DFT results

With r2SCAN+rVV10, we obtain for a single Mn adatom on 3% biaxially tensile-strained Cu(110) (remark: this method missed its lab check on metal adatoms; the adatom is metastable, as it's lower once it enters or rearranges the surface) an adsorption energy from the free atom (negative if bound) of -3.191 eV. Calculations on a single Al adatom on 3% biaxially tensile-strained Ir(111) with RPBE (remark: the same calculation in r2SCAN+rVV10 missed its lab check on metal adatoms) yield an adsorption energy from the free atom (negative if bound) of -4.278 eV. With r2SCAN+rVV10, we obtain for a single cobalt adatom on Ta(110) whose surface layer is a quarter Ni (remark: this method missed its lab check on metal adatoms; the adatom is metastable, as it's lower once it enters or rearranges the surface; the adatom is partly embedded, or the surface buckles under it; functionals disagree on its spin; the slab's magnetism may be an artefact; the added element's arrangement is assumed) an adsorption energy from the free atom (negative if bound) of -4.590 eV. With DFT-PBEsol, we obtain for an isolated Ag adatom on Cl-covered Si(111) (Cl bound 1:1 to the top-layer Si atoms) (remark: the same calculation in r2SCAN+rVV10 missed its lab check on metal adatoms) an adsorption energy from the free atom (negative if bound) of -1.268 eV. With rev-vdW-DF2, we obtain for a single Au adatom on bare CoSi2(111), ending in a Si-Co-Si trilayer (remark: the same calculation in r2SCAN+rVV10 missed its lab check on metal adatoms) an adsorption energy from the free atom (negative if bound) of -3.611 eV. Calculations on an isolated Pd adatom on the bare AlN(10-10) surface with DFT-PBEsol (remark: the same calculation in r2SCAN+rVV10 missed its lab check on metal adatoms) yield an adsorption energy from the free atom (negative if bound) of -3.061 eV. Calculations on an adsorbed Ga monomer on clean TaN(100) (cubic, distorted) with RPBE (remark: the same calculation in r2SCAN+rVV10 missed its lab check on metal adatoms; a soft, vacancy-free slab, unlike the real crystal) yield an adsorption energy from the free atom (negative if bound) of -1.993 eV. Calculations on an isolated In adatom on a 1T-ZrS₂ monolayer with r2SCAN+rVV10 (remark: this method missed its lab check on metal adatoms; may depend on the cell and k-mesh) yield an adsorption energy from the free atom (negative if bound) of -2.506 eV. Calculations on a single Nb adatom on a WS₂ monolayer with DFT-PBEsol (remark: the same calculation in r2SCAN+rVV10 missed its lab check on metal adatoms; the adatom is metastable, as it's lower once it enters or rearranges the surface) yield an adsorption energy from the free atom (negative if bound) of -2.681 eV. With DFT-PBEsol, we obtain for a single F atom adsorbed on Ag(110) (remark: not checked against measurements) an adsorption energy from the free atom (negative if bound) of -3.958 eV. With DFT-PBEsol, we obtain for an isolated Ge adatom on the bare GaN(10-10) surface (remark: not checked against measurements; the adatom is metastable, as it's lower once it enters or rearranges the surface) an adsorption energy from the free atom (negative if bound) of -3.136 eV. With rev-vdW-DF2, we obtain for a single Mo adatom on monolayer h-BN under 3% of biaxial tension (remark: the same calculation in r2SCAN+rVV10 missed its lab check on metal adatoms) an adsorption energy from the free atom (negative if bound) of -0.283 eV. With RPBE, we obtain for a single Ni atom adsorbed on Rh(111) (remark: the same calculation in r2SCAN+rVV10 missed its lab check on metal adatoms) an adsorption energy from the free atom (negative if bound) of -3.196 eV. With r2SCAN+rVV10, we obtain for a single Nb adatom on Au(111) (remark: this method missed its lab check on metal adatoms; the adatom is metastable, as it's lower once it enters or rearranges the surface) an adsorption energy from the free atom (negative if bound) of -3.537 eV. With RPBE, we obtain for a lone Mg adatom on TiN(111) with a complete NH adlayer where the next N atoms would sit (remark: the same calculation in r2SCAN+rVV10 missed its lab check on metal adatoms; an idealized termination) an adsorption energy from the free atom (negative if bound) of -0.880 eV. With DFT-PBEsol, we obtain for a single Pt adatom on 3% biaxially tensile-strained Ti(0001) (remark: the same calculation in r2SCAN+rVV10 missed its lab check on metal adatoms) an adsorption energy from the free atom (negative if bound) of -7.906 eV. Calculations on an isolated Al atom on the clean (101) surface of anatase-phase TiO₂ with rev-vdW-DF2 (remark: the same calculation in r2SCAN+rVV10 missed its lab check on metal adatoms; the adatom is metastable, as it's lower once it enters or rearranges the surface; it lies within the top layers, so is no ordinary adatom) yield an adsorption energy from the free atom (negative if bound) of -4.276 eV. With rev-vdW-DF2, we obtain for an isolated Si adatom on the bare InP(110) surface (remark: not checked against measurements; the adatom is metastable, as it's lower once it enters or rearranges the surface) an adsorption energy from the free atom (negative if bound) of -2.887 eV. Calculations on a single Si atom adsorbed on Al(110) with RPBE (remark: not checked against measurements) yield an adsorption energy from the free atom (negative if bound) of -4.494 eV. With rev-vdW-DF2, we obtain for a single S adatom on monolayer 1T-PtSe2 (remark: not checked against measurements) an adsorption energy from the free atom (negative if bound) of -2.188 eV. Calculations on an isolated Fe adatom on the bare NiAl(110) surface with rev-vdW-DF2 (remark: the same calculation in r2SCAN+rVV10 missed its lab check on metal adatoms) yield an adsorption energy from the free atom (negative if bound) of -3.436 eV. Calculations on a single Ti atom adsorbed on Zr(0001) with RPBE (remark: the same calculation in r2SCAN+rVV10 missed its lab check on metal adatoms; the program warned about an electronic state; the slab's magnetism may be an artefact) yield an adsorption energy from the free atom (negative if bound) of -3.694 eV.